First-principles data

Task: estimate the r²SCANh result for CaMg2P2 [P-3m1].
Answer: ΔH_f -1.2 eV per atom

Q: What does r²SCAN give for tricalcium dinitride [Pbca, No. 61] (temperature: 300)?
A: The c-axis phonon thermal conductivity κ_ph at room temperature (Boltzmann transport equation, r²SCAN meta-GGA) is 4.16 W/(m K).

Task: estimate the r²SCAN+rVV10 result for Ba2AgAsTe [P63/mmc].
Answer: shear modulus 26 GPa and modulus of elasticity 66 GPa

Q: What does r²SCAN+rVV10 give for a (110)-oriented Cu2CsBr3 surface [Cmcm, No. 63]?
A: The surface energy is 0.2 J m-2.